{"formula": "clean amorphous InGaZnO4", "case": "surface In atom (bonded to 4 O; 4.2 Å below the adsorbate-free surface's top heavy atom) beside reacted F2 (split into F (on Ga and Zn) and F (on Zn)), at a coverage of 0.86/nm²", "xc": "HSE06 ΔSCF on r2SCAN+rVV10 geometries", "remark": "its lab check passed, but had no case like this; one small patch, and a learned potential made the glass; its calibration, in a metal, may not carry over; other products may be lower", "In 3d5/2 core ionization energy (relative to the vacuum level of the surface with no adsorbate, calibrated using one experimental peak) [eV]": 450.80}
{"formula": "Mn_4/α-cristobalite SiO2(101) with 4.9 single Si–OH groups per nm²", "case": "lowest-energy geometry found, no chemical reaction with the support", "xc": "HSE06+D3(BJ)//r2SCAN+rVV10", "remark": "the same calculation in r2SCAN+rVV10 missed its lab check; rests on an intact structure that is metastable against reacting with the surface; the program warned about an electronic state; its magnetic state differs between methods", "energy per atom to break the cluster up completely into isolated adatoms on the surface [eV]": 0.51}
{"formula": "Mn at the (10-12)[1-210] symmetric tilt grain boundary in hcp Ru", "case": "substituting for Ru, 1.46 solute atoms per nm²", "xc": "DFT (LDA)", "remark": "the functionals differ on the solute's moment", "local magnetic moment on the Mn solute [μ_B]": 0.00}
{"formula": "Si(100)-(2×1), with one OH and one H on each dimer, and every OH on the same side of the row", "case": "C atom (in C5H2F6O2; bonded to O and 2 C, and to Si of the surface) of reacted hexafluoroacetylacetone (enol) (inserted into a surface Si-Si bond), coverage 0.85 per nm²", "xc": "r2SCAN ΔSCF on r2SCAN+rVV10 geometries", "remark": "not checked against measurements; other products may be lower", "C 1s ΔBE (ref. C in gas-phase hfacH, bonded to O and 2 C, bonds to non-H atoms 1.31, 1.36 and 1.52 Å) [eV]": -3.05, "initial-state part of the C 1s shift (relative to C bonded to O and 2 C in gaseous Hhfac, 1.31, 1.36 and 1.52 Å from its heavy neighbours) [eV]": -1.09, "final-state (screening) part of the C 1s shift (relative to C bonded to O and 2 C in gaseous Hhfac, 1.31, 1.36 and 1.52 Å from its heavy neighbours) [eV]": -1.96}
{"formula": "clean monoclinic HfO2(001) slab", "case": "O atom (in CH3O; bonded to C, and to Hf of the surface; accepting an H bond from O) of reacted MeOH (split into CH3O (on Hf) and H (on O)), at a coverage of 0.95/nm²", "xc": "r2SCAN on r2SCAN+rVV10 geometries", "remark": "the surface is metastable, as it has a lower form; other products may be lower", "net Bader charge of the oxygen atom in the ground state [e]": -1.24, "Bader charge of O with the core hole (hole charge included) [e]": -0.71, "number of electrons gained by the adsorbate on core-hole formation from Bader analysis, which overestimates the charge transfer": 0.28}
{"formula": "interstitial B at the Σ3 (111)[1-10] symmetric tilt grain boundary in bcc Mo", "case": "one B atom per 0.17 nm² of boundary, pulled along its normal at 0 K with the lateral lattice held, 30-site bicrystal 4.5 Å across at its narrowest with boundaries 14 Å apart, strain counted from the clean bicrystal's length, tension positive", "xc": "DFT-PBEsol", "remark": "not fully relaxed", "σnn(ε = 18.75%) [GPa]": 23.9, "σnn(ε = 19.5%) [GPa]": 21.8, "σnn(ε = 21%) [GPa]": 23.1}
{"formula": "SrF2(111)", "case": "reaction Sr(CH3)* + F* + CH4(g) → Sr(CH3)2* + HF(g) at a top Sr atom (originally bonded to 7 F), 1.29 nm² cell", "xc": "ωB97M-V//r2SCAN+rVV10", "remark": "not checked against measurements", "reaction energy ΔE for taking up the ligand [eV]": 3.14}
{"formula": "free-standing 2H-MoS2 monolayer with an adsorbed Y atom", "xc": "hybrid DFT (HSE06)", "remark": "the same atoms are lower as another defect; such values missed their lab check", "(0/+) thermodynamic transition level above the valence band edge [eV]": 1.49, "(0/+) thermodynamic transition level below the conduction band edge [eV]": 0.74, "(+1/0) transition level referenced to vacuum [eV]": -4.89, "(-/0) thermodynamic transition level above the valence band edge [eV]": 2.36, "(-/0) thermodynamic transition level below the conduction band edge [eV]": -0.14, "(0/-1) transition level referenced to vacuum [eV]": -4.01}
{"formula": "bare TiN(100)", "case": "reaction MoO2Cl2 → MoO2Cl* + Cl* at a full inhibitor layer of pyridine (bound by pyridine → C5H4N* + ½ H2; 4.5 per nm²), 1.78 nm² cell, gas at 10 Pa", "xc": "transition-state theory on rev-vdW-DF2//r2SCAN+rVV10", "remark": "not checked against measurements; from a constrained structure, not a true saddle; the adsorbed precursor is ionized, so this holds only at about one per cell; the product can fall back, so it assumes a further step that takes 1 s; the top may be a constrained point on the way into the layer; with estimated vibrations", "log10 of the net rate per site in s⁻¹ at 250 °C, for this reaction in the absence of competing ones": -3.4, "log10 of the net rate per site in s⁻¹ at 400 °C, for this reaction in the absence of competing ones": -5.8, "log10 of the net rate per site in s⁻¹ at 550 °C, for this reaction in the absence of competing ones": -7.3}
{"formula": "gallium-doped wurtzite Al0.67Sc0.33N (8.33% of cation sites)", "case": "(0001)-oriented film at -1% biaxial strain, single Al28Sc16Ga4N48 special quasirandom structure", "xc": "DFT (LDA)", "remark": "not checked against measurements", "vL along c at constant D [km/s]": 8.46}
{"formula": "TiO2 in the rutile structure with In on 2 of the Ti sites and F on 2 of the O sites in 8 formula units", "case": "lowest arrangement found, stress-free, space group Amm2", "xc": "DD-PBE0 on r2SCAN+rVV10 geometries", "remark": "not checked against measurements", "calculated energy band gap [eV]": 3.75}
{"formula": "pair of neutral K and As atoms in vacuum", "case": "lowest-energy state found, with respect to the isolated atoms", "xc": "scalar-relativistic MP2", "remark": "not checked against measurements", "potential energy of interaction with the atoms 2.6 Å apart [eV]": -0.386}